DFT results

Q: What does PBEsol+D3(BJ) give for a neutral Si vacancy (VSi) (site 3 of 5) in ordered Si2.5Ge0.5N4 in Pm (simulation box of 28 atoms) (remark: doubtful: the moment doesn't fit the electron count, so bands are partly filled on this k-mesh)?
A: The net μ_spin per cell is 3.734 μ_B and the largest atomic spin magnetic moment is 0.363 μ_B.

Q: What does DFT-PBEsol give for MgCuZn in Imma?
A: The mean density of states in a window of roughly ±0.4 eV centred on E_F is 0.254 states/eV per atom.

Task: estimate the DFT-PBEsol result for a neutral Ti vacancy (VTi) (next to 2 Ge and 8 Si) in ordered TiGe0.5Si1.5 in C2 (simulation box of 36 atoms).
Answer: mean density of states in a window of roughly ±0.4 eV centred on E_F 0.408 states/eV per atom

Task: estimate the DFT-PBE result for ordered YSc1.5Al0.5N3 in Pmmm (remark: doubtful: the gap is so narrow that the bands may be inverted).
Answer: hole effective mass m_h* harmonically averaged over directions 0.341 m0

Q: What does DFT-PBE give for a (11-20)-oriented LiCuSn2 surface in P-3m1 (film thickness 8.5 Å)?
A: The mean nearest-neighbour distance is 2.644 Å, the separation of the film's two opposite outermost atomic planes is 6.672 Å and the shortest interatomic distance d_min is 2.570 Å.

Task: estimate the DFT (r2SCAN) result for a (110)-oriented H4NBr surface in P-43m (film thickness 11.2 Å).
Answer: ionization energy 5.86 eV

Task: estimate the DFT (r2SCAN) result for Cd on the Mg site (Cd_Mg) in Mg2VBr6 in P-31m (1 of 6 replaced).
Answer: net μ_spin per cell 9 μ_B and largest atomic spin magnetic moment 2.643 μ_B

Task: estimate the DFT (r2SCAN) result for I on the Te site (ITe) in Cd3TeS2 in Cm (1 of 6 replaced).
Answer: substitutional energy 0.86 eV

Task: estimate the DFT-PBE result for a (110)-oriented NiCuAl2 surface in P4/mmm (film thickness 6.2 Å).
Answer: mean nearest-neighbour distance 2.498 Å, separation of the film's two opposite outermost atomic planes 4.308 Å and shortest interatomic distance d_min 2.422 Å

Task: estimate the HSE06@PBE result for a (11-20)-oriented SnGe2SeTe2 surface in P3m1 (film thickness 8.4 Å).
Answer: calculated direct band gap 0.994 eV

Q: What does MACE-MPA-0 (machine-learned potential) give for RhPt in P4/mmm?
A: The average volume per atom is 14.9 Å³ per atom.

Q: What does DFT-PBEsol give for ordered MgTe0.125S0.375Se0.5 in R-3m?
A: The ρ_calc is 3.836 g/cm³, the mean nearest-neighbour distance is 2.681 Å, the unit-cell parameter a is 7.660 Å, the c-axis length is 18.76 Å, the mean S–neighbor distance (6 nearest neighbors) is 2.672 Å and the mean Te–neighbor distance (6 nearest neighbors) is 2.769 Å.

Q: What does DFT-PBE give for a (110)-oriented zinc blende BP surface in F-43m (film thickness 6.4 Å)?
A: The surface energy is 1.93 J/m^2.

Q: What does r²SCAN+D3(BJ) give for Lu on the Hf site (LuHf) (next to 6 S) in ordered HfS1.5Se0.5 in P3m1 (1 of 8 replaced)?
A: The calculated largest spacing between adjacent energy levels near the Fermi level is 0.918 eV and the calculated HOMO-LUMO gap is 0.000 eV.

Task: estimate the PET-MAD-S 1.6+D3(BJ) (machine-learned potential) result for BiSbSeTe2 in R3m.
Answer: softest optical mode frequency at q = 0 (negative if unstable) 40.48 cm-1

Task: estimate the PBE0@PBE result for a neutral Te vacancy (VTe) (3-fold site) in ordered Sb2Se1.5Te1.5 in P-1 (simulation box of 30 atoms).
Answer: calculated largest spacing between adjacent energy levels near the Fermi level 1.414 eV and calculated HOMO-LUMO gap 1.414 eV
Experimentally, undoped Sb2Se1.5Te1.5 (alloy) has an optical gap of 0.09 eV (optical properties).

Q: What does DFT-PBE give for SnSi2Ge3 in P3m1?
A: The mean density of states in a window of roughly ±0.4 eV centred on E_F is 0.075 states/eV per atom.

Task: estimate the DFT-PBEsol result for Bi on the Te site (BiTe) in NaAlSTe in Pmm2 (1 of 8 replaced).
Answer: substitutional energy 1.18 eV

Task: estimate the DFT (r2SCAN) result for neutral interstitial H (H_i) in ordered In0.5Ga0.5AlO3 in Cm (30-atom cell, chemical potentials of the pure elements) (remark: doubtful: it includes the strain energy of another functional's geometry).
Answer: formation enthalpy 1.73 eV

Q: What does DFT (LDA) give for ordered In0.5Al0.25Ga0.25Sn2P in P-6m2?
A: The mean density of states in a window of roughly ±0.4 eV centred on E_F is 0.431 states/eV per atom.

Q: What does PET-OMat-S (machine-learned potential) give for Fe3Pt2Pd3Ni4 in P2/m?
A: The ΔE_f is -0.12 eV atom⁻¹.

Q: What does CHGNet 0.3.0 (machine-learned potential) give for zinc-blende AlP in F-43m?
A: The largest normal-mode wavenumber at the simulation cell's Brillouin-zone center is 279.9 cm-1.

Task: estimate the DFT-PBEsol result for Hg2PBr in R3m.
Answer: mean density of states in a window of roughly ±0.4 eV centred on E_F 0.091 states/eV per atom

Q: What does PET-OMat-S (machine-learned potential) give for a (110)-oriented MnFeNi2 surface in P4mm (film thickness 3.5 Å)?
A: The surface energy is 2.27 J/m^2.

Q: What does PET-MAD-S 1.6 (machine-learned potential) give for Al7Ga2P3As6 in Cm?
A: The longitudinal wave speed c_L in a polycrystal is 5.894 km/s, the transverse acoustic velocity v_T in polycrystalline form is 3.395 km/s and the Debye temperature from elastic wave velocities is 400.2 K.

Task: estimate the PET-OMat-S (machine-learned potential) result for a (10-10)-oriented 1T-LiTiS2 surface (film thickness 14.7 Å).
Answer: surface energy 0.55 J/m^2

Q: What does hybrid DFT (HSE06) give for a (11-20)-oriented ordered ZnS0.75Se0.25 surface in P3m1 (film thickness 5.7 Å)?
A: The ionization energy is 6.77 eV.

Q: What does r²SCAN+rVV10 give for a 2D sheet of MnBi2Se2Te2 in R3m (2 monolayers)?
A: The largest atomic spin magnetic moment is 4.384 μ_B.

Task: estimate the DFT-PBE result for a neutral Ge self-interstitial (Ge_i) in GeSi5 in Imm2 (Ge-rich case, periodic cell with 30 atoms) (remark: doubtful: it includes the strain energy of another functional's geometry).
Answer: formation enthalpy 3.93 eV

Q: What does DFT-PBE give for a (100) film of MnP (about 8 Å thick, with As for the outermost P)?
A: The mean density of states in a window of roughly ±0.2 eV centred on E_F is 0.703 states/eV per atom, the spin polarisation near the Fermi level is -13.28 % and the largest atomic spin magnetic moment is 2.709 μ_B.

Q: What does DFT-PBE give for ordered Cs0.5Rb0.5Cd4As3 in P2/m?
A: The mean density of states in a window of roughly ±0.4 eV centred on E_F is 0.073 states/eV per atom and the alloy formation enthalpy from the R-3m parent compounds RbCd4As3 and CsCd4As3 is 1.531 meV/atom.

Task: estimate the PBE+D3(BJ) result for HfTiN2Cl2 in P21/m (remark: doubtful).
Answer: hole effective mass m_h* harmonically averaged over directions 0.446 m0